AM05 run on MgCd2Se3 [#4], uniaxially strained by +0.5% along [010] finished: calculated smallest direct gap = 1.202 eV